Computed values

crystal & symmetry & system & method & remark & result \\
\hline
pristine CoSi2(111) terminated by a complete Si–Co–Si triple layer & - & C atom (bonded to 3 H and C) of intact adsorbed EtCOOH, adsorbate coverage of 0.91 per nm² & r²SCAN on r²SCAN+rVV10 geometries & at best metastable, as a reacted form is lower; the hole is probably overscreened in this small cell; a charge-transfer final state, so the main line may lie higher & Bader charge of C (with the core hole, counting its charge) -1.11 e; adsorbate's gain of Bader electrons with the core hole (which overstates the charge transfer) 0.41 \\
amorphous HfO2 with 6.7 OH groups/nm² & - & C atom (in C5HF6O2; bonded to O and 2 C; one of 2 alike) of reacted hexafluoroacetylacetone (enol) (split into C5HF6O2 (on Hf) and H (on O)), adsorbate coverage of 0.84 per nm² & r²SCAN on r²SCAN+rVV10 geometries & one small patch, and a learned potential made the glass; other products may be lower & Bader charge of C (ground state) 0.75 e \\
amorphous SiO2 with 4.1 OH per nm² & - & C atom (in C7H8OSi; bonded to 3 H and O) of the adsorbed product of the step O-H* + O-SiPh(OMe)2* → (O)2SiPh(OMe)* + MeOH (earlier: SiPh(OMe)3 binds at O-H and loses OMe as MeOH), coverage 0.69 per nm² & r²SCAN on r²SCAN+rVV10 geometries & one small patch, and a learned potential made the glass; the surface is metastable, as it has a lower form; the product may have lower forms & Bader charge of C (ground state) 0.52 e; Bader charge of C (with the core hole, counting its charge) -0.61 e; adsorbate's gain of Bader electrons with the core hole (which overstates the charge transfer) 0.09 \\
clean Ir(111) surface & - & C atom (bonded to O and W; one of 4 alike) of intact adsorbed W(CO)6, adsorbate coverage of 0.98 per nm² & r²SCAN on r²SCAN+rVV10 geometries & at best metastable, as a reacted form is lower & Bader charge of C (ground state) 0.87 e; Bader charge of C (with the core hole, counting its charge) 0.24 e; adsorbate's gain of Bader electrons with the core hole (which overstates the charge transfer) 0.88; range of the initial-state C 1s shifts over the like atoms (highest less lowest) 0.17 eV \\
clean Ru(0001) surface & - & C atom (in C10H9Ru; bonded to 2 C and Ru, and to Ru of the surface) of reacted RuCp2 (split into C10H9Ru (on Ru) and H (on Ru)), adsorbate coverage of 0.99 per nm² & r²SCAN on r²SCAN+rVV10 geometries & other products may be lower & Bader charge of C (ground state) -0.23 e; Bader charge of C (with the core hole, counting its charge) -1.10 e; adsorbate's gain of Bader electrons with the core hole (which overstates the charge transfer) 0.90 \\
clean Mo(110) surface & - & C atom (bonded to H and 2 C, and to Mo of the surface) of intact adsorbed (benzene)(1,3-cyclohexadiene)ruthenium, adsorbate coverage of 0.89 per nm² & r²SCAN on r²SCAN+rVV10 geometries & partly dissociated, with a bond stretched by over 18% & Bader charge of C (ground state) -0.26 e; Bader charge of C (with the core hole, counting its charge) -1.17 e; adsorbate's gain of Bader electrons with the core hole (which overstates the charge transfer) 0.85 \\
4H-SiC & P63mc & C on Si's site next to P on Si's site, 4H polytype, charge +1, on the Si site with 4 C at 1.88 to 1.89 Å, atom: C with 4 C at 1.66 to 1.72 Å, part of the defect & DFT-r2SCAN & - & Bader charge of C (ground state) 0.09 e \\
clean TiN(100) & - & C atom (bonded to 2 H and 2 C; 3.2 Å above the adsorbate-free surface's top heavy atom) of intact adsorbed butanal, adsorbate coverage of 0.86 per nm² & r²SCAN on r²SCAN+rVV10 geometries & - & Bader charge of C (ground state) 0.01 e \\
beta-Si3N4 & P63/m & C on N's site next to O on N's site, charge 0, on the N site with 3 Si at 1.73 to 1.74 Å and the N site with 3 Si at 1.73 Å, atom: C with 3 Si at 1.71 to 1.76 Å, part of the defect & DFT-r2SCAN & - & Bader charge of C (ground state) -2.75 e \\
clean W(110) surface & - & C atom (in CH3; bonded to 3 H, and to 3 W of the surface) of reacted SiMe2(NMe2)2 (split into C5H15N2Si (on W) and CH3 (on W)), adsorbate coverage of 0.88 per nm² & r²SCAN on r²SCAN+rVV10 geometries & other products may be lower & Bader charge of C (ground state) -0.56 e; Bader charge of C (with the core hole, counting its charge) -1.29 e; adsorbate's gain of Bader electrons with the core hole (which overstates the charge transfer) 0.63 \\
excess carbon atom in a-W2N & - & one simulation box, energy maximum along the lowest-barrier percolating route, surrounded by W at 1.92, 1.99 and 2.01 Å & DFT-r2SCAN & a learned potential made the glass & Bader charge of C -1.16 e; rough partial volume of C 7.9 Å³; largest displacement of a host atom (one of N) 0.26 Å \\
clean NiAl(110) & - & C atom (bonded to 3 H and Si; one of 2 alike) of intact adsorbed SiMe2(NMe2)2, adsorbate coverage of 1.08 per nm² & r²SCAN on r²SCAN+rVV10 geometries & - & Bader charge of C (ground state) -0.80 e; range of the initial-state C 1s shifts over the like atoms (highest less lowest) 0.34 eV \\
amorphous Al2O3 with 7.2 OH per nm² & - & C atom (in C12H31N4W; bonded to 3 H and N; 0.6 Å above the adsorbate-free surface's top heavy atom; one of 3 alike) of reacted W(NtBu)2(NMe2)2 (turned into C12H31N4W (with H from the slab, on O)), coverage 0.45 per nm² & r²SCAN on r²SCAN+rVV10 geometries & one small patch, and a learned potential made the glass; the surface is metastable, as it has a lower form; other products may be lower & Bader charge of C (ground state) 0.33 e; Bader charge of C (with the core hole, counting its charge) -0.78 e; adsorbate's gain of Bader electrons with the core hole (which overstates the charge transfer) 0.07; range of the initial-state C 1s shifts over the like atoms (highest less lowest) 0.24 eV \\
bare amorphous InGaZnO4 & - & C atom (bonded to 3 H and Zn, and to Zn of the surface) of intact adsorbed ZnMe2, coverage 0.86 per nm² & r²SCAN on r²SCAN+rVV10 geometries & one small patch, and a learned potential made the glass; at best metastable, as a reacted form is lower & Bader charge of C (ground state) -0.51 e; Bader charge of C (with the core hole, counting its charge) -1.26 e; adsorbate's gain of Bader electrons with the core hole (which overstates the charge transfer) 0.28 \\
bare Ge(100) in the p(2×2) buckled-dimer reconstruction & - & C atom (bonded to H, O and 2 C) of intact adsorbed iPrOH, adsorbate coverage of 0.78 per nm² & r²SCAN on r²SCAN+rVV10 geometries & less sure, as electrons probably drifted into a level that the hole pulls down & Bader charge of C (with the core hole, counting its charge) -0.65 e; adsorbate's gain of Bader electrons with the core hole (which overstates the charge transfer) 0.20 \\
bare NiSi(010), in the setting Pnma, whose b is the shortest axis & - & C atom (bonded to H and C, and to Si of the surface; one of 2 alike) of intact adsorbed C2H2, coverage 0.89 per nm² & r²SCAN on r²SCAN+rVV10 geometries & the thin slab distorts; the surface is metastable, as it has a lower form & Bader charge of C (ground state) -0.71 e; Bader charge of C (with the core hole, counting its charge) -1.49 e; adsorbate's gain of Bader electrons with the core hole (which overstates the charge transfer) 0.73 \\
clean RuAl(110) & - & C atom (bonded to 3 H and C) of intact adsorbed acetylacetone (enol), adsorbate coverage of 1.00 per nm² & r²SCAN on r²SCAN+rVV10 geometries & - & Bader charge of C (ground state) -0.01 e; Bader charge of C (with the core hole, counting its charge) -1.12 e; adsorbate's gain of Bader electrons with the core hole (which overstates the charge transfer) 0.57 \\
bare Si(100) in the p(2×2) buckled-dimer reconstruction & - & C atom (bonded to F and 2 C, and to Si of the surface; one of 2 alike) of intact adsorbed hexafluorobutadiene, adsorbate coverage of 0.85 per nm² & r²SCAN on r²SCAN+rVV10 geometries & - & Bader charge of C (ground state) 0.09 e; Bader charge of C (with the core hole, counting its charge) -0.47 e; adsorbate's gain of Bader electrons with the core hole (which overstates the charge transfer) 0.51 \\